formula & space group & functional & remark & result \\
\hline
orthorhombic ZnInAsSe(122) & Pmn2$_1$, #31 & r2SCAN meta-GGA & - & surface energy 0.50 J/m2 \\
tetragonal SrZnAsF(102) & P4/nmm, #129 & r2SCAN meta-GGA & - & ionization energy 3.56 eV \\
tetragonal NbPd$_6$In & P4/mmm, #123 & r2SCAN meta-GGA & - & volume 15.6 Å³/atom \\
tetragonal RaCaCu$_2$O$_4$ & P4/mmm, #123 & r2SCAN+U & - & formation energy -1.88 eV/atom \\
rhombohedral MgZrO$_3$ & R3c, #161 & r2SCAN+rVV10 & - & formation energy -3.44 eV/atom \\
tetragonal BaSe$_3$(111) & P$\bar{4}$2$_1$m, #113 & r2SCAN+rVV10 & - & surface energy 0.49 J/m2 \\
tetragonal Ba$_2$As & I4/mmm, #139 & HSE06, intrinsic part, bands filled at 300 K & without its moments, two meshes differ by 11 & spin Hall conductivity in HSE06 with the spin along its own flow 7 ħ/e S/cm \\
tetragonal Ti$_2$CrB$_2$ & P4/mbm, #127 & r2SCAN meta-GGA & - & net magnetic moment 0.00 μB/atom \\